At the r2SCAN with spin-orbit coupling level, Li2BaCdAs2 (#156) shows a fraction of the CBM spin texture along a single axis (r2SCAN) of 50 %, an overall weight of one spin axis in the CB-edge spin texture with the r2SCAN meta-GGA of 50 % and a ΔE_valley (VBM, r2SCAN) of 0.000 meV.
At the r2SCAN with spin-orbit coupling level, InAlP2 (#122) shows a fraction of the CBM spin texture along a single axis (r2SCAN) of 50 %, an overall weight of one spin axis in the CB-edge spin texture with the r2SCAN meta-GGA of 50 % and a ΔE_valley (VBM, r2SCAN) of 0.000 meV.